DFT results

* substitution of C2H4NO2⁻ for H2O in aqueous [Ce(H2O)8]³⁺ to form [Ce(C2H4NO2)(H2O)7]²⁺, ligand, in any protonation state: glycinate: ωB97M-V/C-PCM//B3LYP-D4 with no outer waters (remark: the same calculation in ωB97M-V/SMD missed its lab check) log stability constant (log₁₀ K) at 25 °C 16.4
* Si(100)-(2×1), with one Cl on each dimer atom, F atom (bonded to Si of the surface; F-surface Si 1.64 Å) of reacted F2 (split into 2 × F (on Si)), coverage 0.85 per nm²: PBEsol ΔSCF on r2SCAN+rVV10 geometries (remark: not checked against measurements; other products may be lower) F 1s binding energy shift relative to F bonded to F in gas-phase F2 -5.17 eV